Computed values

1. B substituting for Si at the coincidence CoSi2–w-AlN interface (Si-terminated CoSi2(111), N-terminated AlN(000-1)), 1.10 nm² of interface per solute atom, surface cell ratio 9:13, relative rotation 13.9°, residual AlN strain 0.7% / 0.7%: RPBE (remark: the same calculation in r2SCAN missed its lab check; an idealized interface, with no sites tried inside the AlN; the conductor would break within itself first) change in ideal work of separation per segregant atom, Rice-Wang thermodynamic model, segregant on the CoSi2 fracture surface (negative if embrittling) 0.88 eV
2. dissociation of adsorbed Al(CH3)3 into adsorbed Al(CH3)2 and CH3 on mixed Al/Rh-terminated RhAl(110) precovered with 15.8 aluminum atoms per nm², supercell area of 1.01 nm²: rev-vdW-DF2 (remark: this method missed its lab check on clean surfaces' barriers; the surface itself rearranges) Ea from the adsorbed reactant 0.08 eV, Ea of the reverse step, with the products adsorbed apart as the reference 0.24 eV, saddle-point energy with respect to the gaseous reactant -1.04 eV
3. diamond-cubic Ge [Fd-3m], Ga on Ge's site next to interstitial F, at the measured lattice, charge 0, C1 but nearly Cs symmetry, local vibrational mode: the highest of 2, mainly a stretch of Ge-F: r2SCAN fraction of the mode's kinetic energy localized on the defect's F atom 0.90, fraction of the mode's kinetic energy on a Ge atom 1.86 Å from the defect's F atom 0.08, angle between ⟨111⟩ and the displacement of the defect F atom 5 degrees
4. AlTiN2 [No. 141], Cl trapped at a vacancy of Al, Cl next to 6 N, 3 Ti and 1 Al, with one Ti shifted from its own site onto an Al site: r2SCAN (remark: not checked against measurements; the small cell strains the interstitial, raising its energy; the lone vacancy reconstructs, with one Ti atom moved from its own site to a site of Al) vacancy trapping energy of interstitial chlorine neglecting zero-point energy (positive when trapping is favorable) 1.60 eV, E_bind(Cl_i–vacancy) incl. ZPE (attraction positive) 1.59 eV
5. bixbyite In2O3 [No. 206], Re_In, In site type: 6 × O at mean 2.19 Å, spin polarization 0 μB at q = +4 and 1 μB at q = +3: DD-r2SCAN (remark: the host also self-traps holes; such values missed their lab check) vertical emission energy for radiative hole capture at charge state +3 0.15 eV, vertical photoionization energy for hole emission from charge state +4 1.83 eV
6. 3C-SiC, Re_Si, defect charge +1, spin moment 2 μB, phonon-electron scattering not included: r2SCAN + T-matrix and Boltzmann transport (remark: this method missed its lab check on dopants that give free carriers; the defect's scattering is probably a little low; leaves out scattering by the defect's spin or reorientation) defect concentration for a 10% reduction in lattice thermal conductivity at room temperature 1.4e+18 cm⁻³, defect concentration for a 50% reduction in lattice thermal conductivity at room temperature 3.9e+19 cm⁻³
7. zinc-blende AlP [F-43m], Pd on Al's site: HSE06 (remark: less sure for a partly filled d or f shell) (+/0) CTL above the VBM 0.54 eV, (+/0) CTL below the CBM 1.74 eV, (0/−) CTL above the VBM 1.08 eV, (0/−) CTL below the CBM 1.21 eV
8. oxygen interstitial defect in amorphous In-Ga-Zn oxide of metal composition In:Ga:Zn = 1:2:1, average over sites: r2SCAN + transition-state theory (remark: a learned potential made the glass; not checked against measurements; it may sooner change its charge at some sites; a lower hop is often missed) log10 ν for the lowest-barrier move of the extra oxide ion, ν in s⁻¹, q = -2, at 100 °C 2.0, log10 ν for the lowest-barrier move of the extra oxide ion, ν in s⁻¹, q = -2, at 250 °C 5.2, log10 ν for the lowest-barrier move of the extra oxide ion, ν in s⁻¹, q = -2, at 400 °C 7.0